At the PBEsol+SOC level, Ir$_{2}$Nb$_{5}$Ti [P-4m2] shows a phonon energy below which half of the resistivity at 77 K lies of 18 meV.
At the r2SCAN+SOC level, HoAgPb [P63mc] (remark: The undoped crystal's own electrons and holes change the coefficient by 10 μV/K or more up to 10²⁰ per cm³ at 300 K, up to 10²¹ at 600 K and up to 10²¹ at 900 K, and the second set's often at heavier doping and lower temperature too. Those values, of which some even have their sign reversed, hang on the overlap, and on giving electrons and holes the same relaxation time. r2SCAN can close a real gap) shows a undoped Seebeck coefficient (300 K) of -15 μV/K, a undoped Seebeck coefficient (600 K) of -28 μV/K and a undoped Seebeck coefficient (900 K) of -34 μV/K.
According to r2SCAN+rVV10, PaNd$_{2}$Na$_{3}$Te$_{6}$ [C2/m] has a net moment without 4f moments of 1.77 μB per formula unit, a magnetisation without 4f moments of 0.053 T and a spin polarisation at Fermi level percent without 4f moments of 68.
At the r2SCAN meta-GGA level, ordered Mg$_{0.2}$Cd$_{0.8}$O [I-4] shows a mean longitudinal polar phonon of 58 meV.
At the r2SCAN+U level, VCr$_{2}$ScO$_{6}$ [R3] (absolute temperature 600 K) shows a frequency below which heat is carried (50%) of 102 cm-1 and a frequency below which heat is carried (90%) of 262 cm-1.
At the r2SCAN+SOC level, free holes in ordered W$_{0.5}$Mo$_{0.5}$O$_{3}$ [Amm2] shows a highest power factor over relaxation time (300 K) of 32 ×10¹⁰ W/(m K² s), a highest power factor over relaxation time (600 K) of 62 ×10¹⁰ W/(m K² s) and a highest power factor over relaxation time (900 K) of 83 ×10¹⁰ W/(m K² s).
At the r2SCAN+SOC level, free holes in Ga$_{3}$Co [P4$_{2}$/mnm] (remark: The undoped crystal's own electrons and holes change the coefficient by 10 μV/K or more up to 10²¹ per cm³ at 300 K, up to 10²¹ at 600 K and up to 10²¹ at 900 K, and the second set's often at heavier doping and lower temperature too. Those values, of which some even have their sign reversed, hang on the overlap, and on giving electrons and holes the same relaxation time) shows a Seebeck coefficient at 900 K (doping 1e+18 per cm³) of -31 μV/K, a Seebeck coefficient at 900 K (doping 1e+19 per cm³) of -31 μV/K, a Seebeck coefficient at 900 K (doping 1e+20 per cm³) of -31 μV/K and a Seebeck coefficient at 900 K (doping 1e+21 per cm³) of -33 μV/K.
According to r2SCAN meta-GGA, La4MnOSe6 [P63mc] has a thermal expansion at 300 K (a) of 15.3 ppm/K, a thermal expansion at 300 K (b) of 15.3 ppm/K and a thermal expansion at 300 K (c) of 11.7 ppm/K.